First-principles data

Task: estimate the DFT-r2SCAN result for Au12Mo2Cr [I4/m].
Answer: net magnetic moment μ 0.6 Bohr magnetons per atom

Task: estimate the PET-MAD-S 1.6 (machine-learned potential) result for TcCs2FCl5 [I4mm].
Answer: atomic volume 29 A^3/atom

Q: What does PBEsol+DMFT give for FeIr2 [P21/m]?
A: The largest screened d-shell local moment in the paramagnetic phase is 1.112 μB and the largest unscreened (instantaneous) d-shell local moment is 2.130 μB.

Q: What does DFT-PBEsol give for ZnY2GeN4 [Fmm2]?
A: The energy at which optical absorption first reaches 10 per micrometre is 2.840 eV, the reflectance at 589 nm is 25.98 %, the refractive index n (λ = 589 nm) is 3.076, the Im(ñ) at 589 nm is 0.100, the refractive index n (λ = 193 nm) is 1.933 and the Im(ñ) at 193 nm is 1.648.